Simulation summary

Cu5Mg in R32 was studied in r2SCAN meta-GGA, where its average volume per atom equals 12.4 Å³/atom.
Mg4NiO5 in C2/m was studied in r2SCAN meta-GGA, where its largest on-site spin moment equals 1.665 Bohr magnetons.
Within r²SCAN+SOC, PdMo2Hf3(010) surface in Cmmm (t_film = 20.6 Å) is found to have a calculated VBM–CBM gap of 0.00 eV.
Within r2SCAN meta-GGA, Ba-site Cs in Pt4BaSi4 in I4/m (1/4 substitution) is found to have an a of 8.539 Å, a c of 4.591 Å, an average distance from the dopant site to its 24 nearest neighbors of 3.766 Å and a volume change per atom of 0.509 %.
Within vdW-DF2, a neutral Cu-site vacancy (6-fold site) in Zn2Cu2Ca in I4/mmm (cell size N_atoms = 30) is found to have a N(E) within ~0.4 eV of E_F of 0.464 states/eV per atom.
Within PET-OMat-S+D3(BJ) (machine-learned potential), ordered MoS1.5Te0.5 in P2/m is found to have an average volume per atom of 19.0 Å³/atom.
Within r2SCAN meta-GGA, a neutral In-site vacancy in InTi4SbN2 in P-6m2 (cell size N_atoms = 32) is found to have a N(E) within ~0.4 eV of E_F of 0.600 states/eV per atom.
Within DFT-LDA, Bi-site As (site 3 of 4) in Bi4MgO8 in P1 (1/8 substitution) (remark: doubtful: it includes the strain energy of another functional's geometry) is found to have a ΔE_sub of -1.78 eV.